DFT results

Crystal; Symmetry; Method; Result
YMn₄Ga₄Al₄; I4/mmm; DFT (r2SCAN); "interband imaginary permittivity ε″ at 0.5 eV 77; interband imaginary permittivity ε″ at 0.75 eV 46; interband imaginary permittivity ε″ at 1 eV 38; interband imaginary permittivity ε″ at 1.25 eV 27; interband imaginary permittivity ε″ at 1.5 eV 20; interband imaginary permittivity ε″ at 2 eV 15"
TiPd₂Al₃; P4/mmm; DFT (r2SCAN); "interband imaginary permittivity ε″ at 0.5 eV 54; interband imaginary permittivity ε″ at 0.75 eV 47; interband imaginary permittivity ε″ at 1 eV 36; interband imaginary permittivity ε″ at 1.25 eV 27; interband imaginary permittivity ε″ at 1.5 eV 29; interband imaginary permittivity ε″ at 2 eV 16"
Sc₂Cu₃; Fdd2; DFT (r2SCAN); "interband imaginary permittivity ε″ at 3 eV 9.3; interband imaginary permittivity ε″ at 5 eV 6.7"
LaAu3Zn2; Cmcm; DFT (r2SCAN); "interband imaginary permittivity ε″ at 0.5 eV 93; interband imaginary permittivity ε″ at 0.75 eV 70; interband imaginary permittivity ε″ at 1 eV 41; interband imaginary permittivity ε″ at 1.25 eV 32; interband imaginary permittivity ε″ at 1.5 eV 20; interband imaginary permittivity ε″ at 2 eV 17"
BaLa₃Ru; Pmmm; DFT (r2SCAN); "interband imaginary permittivity ε″ at 0.5 eV 46; interband imaginary permittivity ε″ at 0.75 eV 42; interband imaginary permittivity ε″ at 1 eV 33; interband imaginary permittivity ε″ at 1.25 eV 23; interband imaginary permittivity ε″ at 1.5 eV 19; interband imaginary permittivity ε″ at 2 eV 17"
YMg₂Ga₃; P3̄m1; DFT (r2SCAN); "interband imaginary permittivity ε″ at 0.5 eV 66; interband imaginary permittivity ε″ at 0.75 eV 59; interband imaginary permittivity ε″ at 1 eV 37; interband imaginary permittivity ε″ at 1.25 eV 32; interband imaginary permittivity ε″ at 1.5 eV 25; interband imaginary permittivity ε″ at 2 eV 23"
Ga₂Ti₅N₃; R3̄m; DFT (r2SCAN); "interband imaginary permittivity ε″ at 3 eV 11; interband imaginary permittivity ε″ at 5 eV 12"
HoRhGe; Pnma; DFT (r2SCAN); "interband imaginary permittivity ε″ at 3 eV 12; interband imaginary permittivity ε″ at 5 eV 8.2"
CaPdP; P6̄m2; DFT (r2SCAN); "interband imaginary permittivity ε″ at 0.5 eV 4.4; interband imaginary permittivity ε″ at 0.75 eV 8.4; interband imaginary permittivity ε″ at 1 eV 20; interband imaginary permittivity ε″ at 1.25 eV 5.2; interband imaginary permittivity ε″ at 1.5 eV 3.8; interband imaginary permittivity ε″ at 2 eV 9.8"
Ca2Zn2Ge3; Cmcm; DFT (r2SCAN); "interband imaginary permittivity ε″ at 3 eV 22; interband imaginary permittivity ε″ at 5 eV 6.1"
PdTe₂ (palladium ditelluride); C2/m; r2SCAN+rVV10; "interband imaginary permittivity ε″ at 0.5 eV 86; interband imaginary permittivity ε″ at 0.75 eV 54; interband imaginary permittivity ε″ at 1 eV 39; interband imaginary permittivity ε″ at 1.25 eV 34; interband imaginary permittivity ε″ at 1.5 eV 28; interband imaginary permittivity ε″ at 2 eV 22"
ScNiPtIn; F4̄3m; DFT (r2SCAN); "interband imaginary permittivity ε″ at 3 eV 8.9; interband imaginary permittivity ε″ at 5 eV 7.4"